Calculated properties

| Crystal | Space group | System | Functional | Remark | Result | experiment |
|---|---|---|---|---|---|---|
| HfZr3Au2 | #99 | - | HSE06 hybrid DFT | - | frequency of the lowest Γ-point optical mode (negative values denote imaginary frequencies) 60.32 cm^-1 | - |
| chalcopyrite CuTlTe2 | - | - | PET-MAD-S 1.6 (machine-learned potential) | - | mean atomic volume 31 Å³/atom | - |
| CaCo2SiPb | I4mm | - | WC | - | computed Eg 0.0 eV | - |
| ZrTiZn4 | #216 | - | r2SCAN meta-GGA | - | frequency of the lowest Γ-point optical mode (negative values denote imaginary frequencies) 111.8 cm^-1 | - |
| Zr2AuGa | #139 | - | HSE12 | - | mean atomic volume 19 Å³/atom | - |
| Ag6Au2TeSe3 | #146 | - | r2SCAN meta-GGA | - | enthalpy of formation -0.1 eV/atom | - |
| As2SO6 | #15 | - | r2SCAN meta-GGA | - | me* 2.23 m0 | - |
| Ir10NiAg | #139 | - | rVV10 | - | N(E) within ~0.4 eV of EF 1.045 states/eV per atom | - |
| As2O2Se | #139 | - | GGA-PBEsol | - | frequency of the lowest Γ-point optical mode (negative values denote imaginary frequencies) -185.4 cm^-1 | - |
| TiNbMn4 | #216 | - | GGA-PBEsol | - | N(E) within ~0.2 eV of EF 1.420 states/eV per atom; spin polarization P close to the Fermi level -0.10 %; Hill-averaged shear modulus GH 66.00 GPa; aggregate Young's modulus Y (VRH) 179.8 GPa; C11 284.1 GPa; C12 183.6 GPa | - |
| CsNdS2 | #194 | -3% biaxial strain in the (0001) plane | CHGNet 0.3.0 (machine-learned potential) | - | mean atomic volume 31 Å³/atom | - |
| Cs2RbRhF6 | #148 | +1.5% shear strain between [11-20] and [0001] | r2SCAN meta-GGA | without LO-TO splitting | highest Γ-point phonon frequency 543 cm^-1 | - |
| Ga2Al2P3N | #160 | - | mBEEF | - | enthalpy of formation -0.5 eV/atom | - |
| beta-NiMn | - | - | r2SCAN meta-GGA | without LO-TO splitting | highest Γ-point phonon frequency 263 cm^-1 | - |
| Bi2GeO5 | #36 | +1% biaxial strain in the (001) plane | r2SCAN meta-GGA | without LO-TO splitting | highest Γ-point phonon frequency 854 cm^-1 | - |
| La2Ge2Te | R-3m | - | HSEsol+SOC | - | computed Eg 0.0 eV | - |
| FrInTe2 | #194 | - | HSE06 hybrid DFT | doubtful | me* 0.30 m0 | - |
| AlPO4 | #63 | - | DD-r²SCANH | - | computed Eg 9.5 eV | AlPO4 (phase not stated): optical gap 8.1 eV |
| Ba2SrSb2 | P-3m1 | - | GGA-PBEsol | - | bulk elastic modulus 29 GPa | - |
| Al2S2Se | I41md | - | PET-MAD-S 1.6 (machine-learned potential) | - | frequency of the lowest Γ-point optical mode (negative values denote imaginary frequencies) 65.92 cm^-1; lattice thermal conductivity (κxx + κyy + κzz)/3 at 300 K 5.248 W/(m K); κph(300 K) perpendicular to the c axis 5.002 W/(m K); κph ∥ c at 300 K 5.740 W/(m K); κl,avg (300 K, no isotope scattering) 5.339 W/(m K) | - |
| Cs2InGaH4 | #38 | - | GGA-PBEsol | - | bulk elastic modulus 17 GPa | - |
| Cd2HgS2Te | #44 | - | GGA-PBEsol | without LO-TO splitting | highest Γ-point phonon frequency 274 cm^-1 | - |
| orthorhombic MgSiN2 | Pna21 | - | rMS-RPBEl | - | enthalpy of formation -1.1 eV/atom | - |
| Pt2Cu2InSn | I4mm | - | r2SCAN meta-GGA | - | theoretical density 12.41 g cm⁻³; ⟨dNN⟩ 2.645 Å; unit-cell edge length a 3.776 Å; c-axis lattice parameter 14.09 Å; average Pt-site bond length (9 nearest neighbors) 2.690 Å | - |